Calculated properties

Formula  Case  Theory  Remark  Change in Gibbs energy on reaction at 25 °C [kJ/mol]
transformation of H2O plus GeHF(SiH3)2 into GeHF(OH)(SiH3) plus SiH4 under aqueous conditions  undissociated solutes at 1 mol L⁻¹ in pure water, no explicit solvent molecules  LC-ωPBE-D3(BJ)/SMD//B3LYP-D4  checked against only a few measurements  -25.9
aqueous HF + SiF3(OSi(OSiH3)3) reaction that gives SiF4 + Si(OH)(OSiH3)3  undissociated solutes at 1 mol L⁻¹ in pure water, no explicit solvent molecules  LC-ωPBE-D3(BJ)/SMD//B3LYP-D4  checked against only a few measurements; the continuum hydrates HF too weakly  -10.8